- Pb3MgSe4 in R-3m: DFT-LDA hole effective mass (harmonic mean over directions) 0.132 mₑ